Task: estimate the r2SCAN+rVV10 result for the (11-20) facet of AgBa3S6U in R-3c, No. 167 (terminated by 2 Ba, with 2 S beneath).
Answer: unoccupied surface-state position below the conduction band edge 0.12 eV and isotropic surface stress f (tensile positive) 0.3 N/m

Task: estimate the DFT (r2SCAN) result for the (010) facet of Cu8O23Sr16 in P-1, No. 2 (terminated by O (out of SrO), with Cu, Sr (out of SrO), O (out of SrO), O, Sr, O, Sr (out of SrO) and Cu beneath).
Answer: unoccupied surface-state position below the conduction band edge 0.10 eV and isotropic surface stress f (tensile positive) 0.0 N/m

Task: estimate the r2SCAN+U result for the (110) facet of Co2Na7O6Rb in C2/m, No. 12 (terminated by half a layer of Rb, with Na beneath).
Answer: unoccupied surface-state position below the conduction band edge 0.30 eV and isotropic surface stress f (tensile positive) 0.2 N/m

Q: What does DFT (r2SCAN) give for the (11-3) surface of AgSbAsO6 in C2/c (ending in O over half a plane of Ag, AsO2 and O)?
A: The unoccupied surface-state position below the conduction band edge is 0.34 eV and the isotropic surface stress f (tensile positive) is 0.0 N/m.

Q: What does DFT (r2SCAN) give for the (0001) facet of Be2MgN2 in P-3m1, No. 164 (Be-terminated, with N beneath)?
A: The unoccupied surface-state position below the conduction band edge is 1.24 eV and the isotropic surface stress f (tensile positive) is 4.8 N/m.

Q: What does DFT (r2SCAN) give for the (0001) facet of yttrium oxide carbodiimide in P-3m1, No. 164 (O-terminated, with Y beneath)?
A: The unoccupied surface-state position below the conduction band edge is 0.15 eV and the isotropic surface stress f (tensile positive) is 4.6 N/m.

Q: What does DFT (r2SCAN) give for the (10-1) surface of CaLa2PtO6 in P21/c (ending in O over O, O and La)?
A: The unoccupied surface-state position below the conduction band edge is 1.79 eV and the isotropic surface stress f (tensile positive) is 0.8 N/m.

Task: estimate the DFT (r2SCAN) result for the (100) facet of potassium zinc orthophosphate in Pna2_1, No. 33 (terminated by half a layer of K, with O, Zn, PO, 2 O, 2 O, PO, Zn, O, 2 K and O beneath).
Answer: unoccupied surface-state position below the conduction band edge 0.22 eV and isotropic surface stress f (tensile positive) 0.1 N/m

Q: What does DFT (r2SCAN) give for the (100) facet of Be5Se2Te3 in I-4m2, No. 119 (Be5Se2Te3-terminated, with Be5Se2Te3 beneath)?
A: The unoccupied surface-state position below the conduction band edge is 0.27 eV and the isotropic surface stress f (tensile positive) is 0.4 N/m.

Task: estimate the r2SCAN+U result for the (103) facet of Mg2NiO3 in Immm, No. 71 (Mg2NiO3-terminated, with Mg2NiO3 beneath).
Answer: unoccupied surface-state position below the conduction band edge 0.72 eV and isotropic surface stress f (tensile positive) 3.5 N/m

Task: estimate the DFT (r2SCAN) result for the (110) surface of Ag2TiO3 in C2/c (ending in half a plane of Ag over O).
Answer: unoccupied surface-state position below the conduction band edge 0.24 eV and isotropic surface stress f (tensile positive) 0.2 N/m

Task: estimate the DFT (r2SCAN) result for the (010) facet of Al2Ca5O14Si3 in C2/c, No. 15 (terminated by 2 O (out of 8 O), with 6 O (out of 8 O) and Ca beneath).
Answer: unoccupied surface-state position below the conduction band edge 0.85 eV and isotropic surface stress f (tensile positive) 0.9 N/m

Q: What does r2SCAN+rVV10 give for the (100) surface of Sr3GeO in Pnma (ending in 2 Sr over Ge)?
A: The unoccupied surface-state position below the conduction band edge is 0.47 eV and the isotropic surface stress f (tensile positive) is 0.8 N/m.

Q: What does r2SCAN+U give for the (010) facet of CaO3V in P-1, No. 2 (O-terminated, with Ca beneath)?
A: The unoccupied surface-state position below the conduction band edge is 0.18 eV and the isotropic surface stress f (tensile positive) is 1.3 N/m.

Q: What does DFT (r2SCAN) give for the (001) surface of CuWO4 in P-1 (ending in O over Cu)?
A: The unoccupied surface-state position below the conduction band edge is 0.78 eV and the isotropic surface stress f (tensile positive) is 0.6 N/m.

Q: What does DFT (r2SCAN) give for the (001) facet of BiMgO3 in P2_1/c, No. 14 (MgO-terminated, with MgO beneath and, on the other side, O-terminated, with O and 2 Bi beneath)?
A: The unoccupied surface-state position below the conduction band edge is 1.15 eV and the half the trace of the mean surface stress tensor (tensile positive) is 1.7 N/m.

Q: What does DFT (r2SCAN) give for the (10-10) facet of GaLa3MnS7 in P6_3, No. 173 (terminated by half a layer of Mn, with S beneath)?
A: The unoccupied surface-state position below the conduction band edge is 0.14 eV and the isotropic surface stress f (tensile positive) is 0.1 N/m.

Q: What does r2SCAN+rVV10 give for the (100) facet of Ag2CuTe4V in P-42m, No. 111 (terminated by half a layer of Ag, with 2 Te beneath)?
A: The unoccupied surface-state position below the conduction band edge is 0.13 eV and the isotropic surface stress f (tensile positive) is 0.2 N/m.

Q: What does r2SCAN+rVV10 give for the (001) facet of Ba5Hf4S13 in I4/mmm, No. 139 (S-terminated, with Ba beneath)?
A: The unoccupied surface-state position below the conduction band edge is 0.15 eV and the isotropic surface stress f (tensile positive) is 0.5 N/m.

Q: What does r2SCAN+U give for the (111) facet of Ba2MnO6Te in Fm-3m, No. 225 (terminated by half a layer of Mn, with BaO3 beneath)?
A: The unoccupied surface-state position below the conduction band edge is 0.37 eV and the isotropic surface stress f (tensile positive) is -0.2 N/m.

Task: estimate the r2SCAN+U result for the (110) facet of beta-cobalt tetraborate (BO-terminated, with 3 O beneath).
Answer: unoccupied surface-state position below the conduction band edge 0.79 eV and isotropic surface stress f (tensile positive) 1.4 N/m

Task: estimate the DFT (r2SCAN) result for the (01-15) facet of CuLuO2 in R-3m, No. 166 (terminated by half a layer of Cu, with LuO2 beneath).
Answer: unoccupied surface-state position below the conduction band edge 0.86 eV and isotropic surface stress f (tensile positive) 1.0 N/m

Task: estimate the DFT (r2SCAN) result for the (100) surface of SrY2O4 in Pnma (ending in half a plane of Sr over O, O, Y2O, O, O, Y2O, O, O, 2 Sr and O).
Answer: unoccupied surface-state position below the conduction band edge 1.24 eV and isotropic surface stress f (tensile positive) -0.5 N/m

Q: What does r2SCAN+U give for the (100) facet of FeO7P2Sr in P2_1/c, No. 14 (SrO-terminated, with PO beneath)?
A: The unoccupied surface-state position below the conduction band edge is 0.21 eV and the isotropic surface stress f (tensile positive) is 0.3 N/m.